First-principles data

Task: estimate the DLPNO-CCSD(T)/CBS//B3LYP-D4 plus ωB97M-V/SMD solvation result for the aqueous cleavage of the Si-C bond of Si(OH)3-CH2SiH3 (a cluster model of SiC or SiCO) by HF2⁻ (3 further explicit waters, etchant at 1 mol/L, associative path) (remark: this method missed its lab check).
Answer: Gibbs energy of the reactant complex relative to the separated reactants (25 °C) 26.9 kJ/mol, Gibbs energy of the first transition state relative to the separated reactants (Si-F forms, 25 °C) 62.5 kJ/mol, Gibbs energy of the intermediate relative to the separated reactants (adduct, 25 °C) 36.8 kJ/mol, Gibbs energy of the second transition state relative to the separated reactants (Si-C breaks and 3 H transfers, 25 °C) 144.6 kJ/mol and Gibbs energy of the product complex relative to the separated reactants (25 °C) -85.1 kJ/mol

Task: estimate the ωB97M-V/C-PCM//B3LYP-D4 result for the aqueous cleavage of the Si-Sn bond of SiH3-SnH3 (a cluster model of SiGeSn) by F⁻ (3 further explicit waters, etchant at 1 mol/L, associative path) (remark: this method missed its lab check).
Answer: Gibbs energy of the reactant complex relative to the separated reactants (25 °C) 42.4 kJ/mol, Gibbs energy of the first transition state relative to the separated reactants (Si-F forms, 25 °C) 49.3 kJ/mol, Gibbs energy of the first intermediate relative to the separated reactants (adduct, 25 °C) 17.2 kJ/mol, Gibbs energy of the second intermediate relative to the separated reactants (with the bond broken and a new group on the center, 25 °C) 24.3 kJ/mol, Gibbs energy of the third intermediate relative to the separated reactants (with the bond broken and a new group on the center, 25 °C) 8.4 kJ/mol and Gibbs energy of the fourth transition state relative to the separated reactants (H transfer, 25 °C) 47.8 kJ/mol

Q: What does LC-ωPBE-D3(BJ)/SMD//B3LYP-D4 give for Si–Si bond cleavage by water in the presence of aqueous ethylenediamine in the Si model cluster Si(SiH$_3$)$_2$(OH)-SiH$_3$ (with 3 extra explicit water molecules and 1 M etchant, via an associative route) (remark: this method missed its lab check)?
A: The Gibbs energy of the reactant complex relative to the separated reactants (25 °C) is 1.8 kJ/mol, the Gibbs energy of the first transition state relative to the separated reactants (Si-O forms and H transfer, 25 °C) is 39.2 kJ/mol, the Gibbs energy of the first intermediate relative to the separated reactants (adduct, 25 °C) is 34.6 kJ/mol, the Gibbs energy of the second transition state relative to the separated reactants (Si-Si breaks and H transfer, 25 °C) is 47.1 kJ/mol, the Gibbs energy of the second intermediate relative to the separated reactants (with the bond broken and a new group on the center, 25 °C) is 34.1 kJ/mol and the Gibbs energy of the third transition state relative to the separated reactants (H transfer, 25 °C) is 39.7 kJ/mol.

Q: What does LC-ωPBE-D3(BJ)/SMD//B3LYP-D4 give for Si–O bond cleavage in SiH$_3$–OSiH$_3$ (HSQ cluster model) by H$_3$PO$_4$ in aqueous solution (3 more waters included explicitly, 1 mol dm⁻³ etchant, proceeds directly with no adduct) (remark: this method missed its lab check)?
A: The Gibbs energy of the reactant complex relative to the separated reactants (25 °C) is 31.8 kJ/mol, the Gibbs energy of the transition state relative to the separated reactants (Si-O forms, Si-O breaks and 3 H transfers, 25 °C) is 59.1 kJ/mol and the Gibbs energy of the product complex relative to the separated reactants (25 °C) is 24.2 kJ/mol.

Task: estimate the ωB97M-V/C-PCM//B3LYP-D4 result for the breaking of the silicon-silicon bond in Si(SiH$_3$)$_2$F-SiH$_3$ (a molecular model of silicon) by liquid water (+3 explicit H2O, pure H2O, associative) (remark: this method missed its lab check).
Answer: Gibbs energy of the reactant complex relative to the separated reactants (25 °C) 19.1 kJ/mol, Gibbs energy of the intermediate relative to the separated reactants (adduct, 25 °C) 86.3 kJ/mol, Gibbs energy of the second transition state relative to the separated reactants (Si-Si breaks and 2 H transfers, 25 °C) 115.3 kJ/mol and Gibbs energy of the product complex relative to the separated reactants (25 °C) -72.3 kJ/mol

Q: What does PBE0-D3(BJ)/SMD//B3LYP-D4 give for bond-breaking attack by aqueous HF, with HCl present, on the Si–O bond of the low-k SiOCH model cluster Si(OSiH$_3$)$_2$(CH$_3$)–OSiH$_3$ (1 M pre-complexed etchant, +3 explicit H2O, associative route) (remark: this method missed its lab check)?
A: The Gibbs energy of the reactant complex relative to the separated reactants (25 °C) is 28.4 kJ/mol, the Gibbs energy of the first transition state relative to the separated reactants (Si-F forms and 3 H transfers, 25 °C) is 85.5 kJ/mol, the Gibbs energy of the first intermediate relative to the separated reactants (adduct, 25 °C) is 64.3 kJ/mol, the Gibbs energy of the second intermediate relative to the separated reactants (adduct, 25 °C) is 65.6 kJ/mol and the Gibbs energy of the product complex relative to the separated reactants (25 °C) is 22.8 kJ/mol.

Task: estimate the DLPNO-CCSD(T)/CBS//B3LYP-D4 plus ωB97M-V/SMD solvation result for rupture of the Si–O bond of SiF$_3$-OSiH$_3$ (a molecular model of SiO$_2$) by F⁻-assisted water attack in aqueous medium (with 3 extra explicit water molecules and 1 M etchant, via an associative route) (remark: this method missed its lab check).
Answer: Gibbs energy of the reactant complex relative to the separated reactants (25 °C) 35.2 kJ/mol, Gibbs energy of the first intermediate relative to the separated reactants (adduct, 25 °C) -28.9 kJ/mol, Gibbs energy of the second transition state relative to the separated reactants (Si-O forms, 25 °C) -13.6 kJ/mol, Gibbs energy of the second intermediate relative to the separated reactants (adduct, 25 °C) -25.2 kJ/mol, Gibbs energy of the third intermediate relative to the separated reactants (adduct, 25 °C) 18.0 kJ/mol and Gibbs energy of the fourth transition state relative to the separated reactants (Si-F breaks and H transfer, 25 °C) 35.3 kJ/mol

Task: estimate the PBE0-D3(BJ)/SMD//B3LYP-D4 result for Al–O bond cleavage in Al(OH)F(H$_2$O)-OAl(OH)$_2$(H$_2$O) (a cluster model of Al$_2$O$_3$) by HF together with H$_3$O⁺ in aqueous solution (3 additional explicit water molecules, 1 M preassociated etchant, incoming ligand binds to the metal first) (remark: this method missed its lab check; includes the metal's uptake of water; the metal may hold too few waters; forms with a further bridge, which can be much lower, were left out).
Answer: Gibbs energy of the reactant complex relative to the separated reactants (25 °C) -73.3 kJ/mol, Gibbs energy of the first transition state relative to the separated reactants (Al-F forms and H transfer, 25 °C) -25.6 kJ/mol, Gibbs energy of the intermediate relative to the separated reactants (with the bond whole and a new group other than water on the metal, 25 °C) -84.6 kJ/mol, Gibbs energy of the second transition state relative to the separated reactants (Al-O breaks, 25 °C) -37.8 kJ/mol and Gibbs energy of the product complex relative to the separated reactants (25 °C) -67.6 kJ/mol